{"compound": "SrCuMnF₇", "space_group": "C2/c, #15", "method": "r2SCAN meta-GGA", "spin polarisation of the current along its most favourable direction [%]": 0.0, "largest altermagnetic splitting between spin-up and spin-down bands [eV]": 0.00, "average altermagnetic spin splitting [eV]": 0.000, "energy of the lowest non-altermagnetic order relative to the lowest altermagnetic order [meV per magnetic atom]": -9.8}
{"compound": "LiCa₂FeN₂", "space_group": "P4₂/mcm, #132", "method": "r2SCAN meta-GGA", "spin polarisation of the current along its most favourable direction [%]": 0.0, "largest altermagnetic splitting between spin-up and spin-down bands [eV]": 0.00, "average altermagnetic spin splitting [eV]": 0.000, "energy of the lowest non-altermagnetic order relative to the lowest altermagnetic order [meV per magnetic atom]": -20.0}
{"compound": "Mn3SnSe5", "space_group": "C2221", "method": "r2SCAN+rVV10", "spin polarisation of the current along its most favourable direction [%]": 0.0, "largest altermagnetic splitting between spin-up and spin-down bands [eV]": 0.00, "average altermagnetic spin splitting [eV]": 0.000, "energy of the lowest non-altermagnetic order relative to the lowest altermagnetic order [meV per magnetic atom]": -2.4}
{"compound": "LiSm₂IrO₆", "space_group": "P2₁/c, #14", "method": "r2SCAN meta-GGA", "spin polarisation of the current along its most favourable direction [%]": 0.0, "largest altermagnetic splitting between spin-up and spin-down bands [eV]": 0.00, "average altermagnetic spin splitting [eV]": 0.000, "energy of the lowest non-altermagnetic order relative to the lowest altermagnetic order [meV per magnetic atom]": -19.2}